Simulation summary

With r2SCAN, we obtain for Pd_{i} migration in Mo2N (I41/amd, No. 141) a QTAIM (Bader) net atomic charge of Pd at the saddle point of -0.73 e, a Pd magnetic moment at the saddle point of 0 Bohr magnetons, a saddle-point relaxation volume of 23.4 Å^3, a minimum Pd-Mo distance at the transition state of 2.25 Å and a minimum Pd-N distance at the transition state of 2.48 Å.
With LC-ωPBE-D3(BJ)/SMD//B3LYP-D4, we obtain for NH3-assisted hydrolysis of the Si–N bond in the silicon nitride cluster model Si(NH2)(OH)2-NHSiH3 in aqueous solution (plus 3 explicit H2O, etchant conc. 1 M, proceeding associatively) (remark: this method missed its lab check; ωB97M-V's Si-N barriers are far below those from measured etch rates) a free energy of activation ΔG_act (25 °C, max. rise from reactants or any prior minimum) of 48.3 kJ/mol and a base-10 logarithm of the per-bond Eyring rate in s⁻¹ at 25 °C and an etchant concentration of 1 mol L⁻¹ of 4.3.
With r2SCAN+rVV10, we obtain for polar o-HfO2 co-doped on the cation sublattice with Y (6.25%) and Ta (6.25%) ((001) film, ε_xx = ε_yy = 0%, single SQS cell (Hf28Y2Ta2O64), lowest unconstrained switching pathway found, 32 f.u. switched) a volume per cation at the transition state of 33.29 Å^3 and a calculated band gap (at the transition state) of 4.28 eV.
Calculations on an In dangling bond (back-bonded to two P and one O) near the Al2O3/In-terminated InP(001) interface (0.4 Å into the InP from interface 2, the lower cation-terminated (001) face of InP against Al2O3, total charge 0, reaction: In-H + H′2 → In-H′ + HH′) with r2SCAN + transition-state theory with a kT/h prefactor (remark: one path at one site in one model; the products have a lower arrangement; not checked against measurements) yield a log10 of the ZPE-corrected reverse rate constant in s⁻¹ at 125 °C of 8.2 and a log10 of the ZPE-corrected reverse rate constant in s⁻¹ at 400 °C of 10.4.
Calculations on a reaction intermediate of MoHCl4 + BH3 → MoH2Cl3 + BH2Cl (ligand exchange, gas phase) (doublet, with both the old and the new bonds, off the path) with r2SCAN-D4//ωB97X-D3(BJ) (ωB97X-V for some structures) (remark: not checked against measurements) yield a ΔH_298 with respect to the isolated reactants of -93.3 kJ/mol.
Calculations on Pb-substituted perovskite CaTiO3 (2 Pb on Ca sites per 8 formula units) (single SQS, zero stress, space group P42mc, pseudocubic axes a ≤ b ≤ c) with PBEsol (remark: not checked against measurements) yield a lattice constant a of 3.826 Å, a b of 3.826 Å, a c-axis length of 3.901 Å and a volume per f.u. of 57.11 Å^3.
Calculations on an O atom (bonded to 2 In and 2 Ga; 2.47 Å from the defect) at an O vacancy holding two H (charge 0; as two H on metals; the missing O was bonded to 3 In and 1 Ga; nearest metals Ga at 2.1 Å, In at 2.2 Å, In at 2.2 Å, In at 2.3 Å and In at 3.6 Å) in amorphous ternary oxide containing indium and gallium in a mole ratio of 3 to 1 with HSE06 on r2SCAN geometries (remark: such values missed their lab check; a learned potential made the glass) yield a nuclear quadrupole coupling constant C_Q of ¹⁷O of -3.39 MHz.
With HSE06, we obtain for Sc incorporated on the Ga sublattice adjacent to a vacant N site in wurtzite GaN (P63mc, No. 186) (charge -1, spin 1, about Cs symmetry, nucleus: Sc with 3 N at 2.11 to 2.13 Å, part of the defect and with the most spin) (remark: transition-metal guests' couplings missed their lab check; the ground state is unsure; the orbital term is left out, and may be large) a smallest-magnitude principal value of the ⁴⁵Sc hyperfine tensor of 4.13 MHz, a ⁴⁵Sc A-tensor principal component of intermediate magnitude of -8.39 MHz, a largest-magnitude principal ⁴⁵Sc HFCC of 12.8 MHz and a ⁴⁵Sc hyperfine A_iso (core-polarization term) of -27.2 MHz.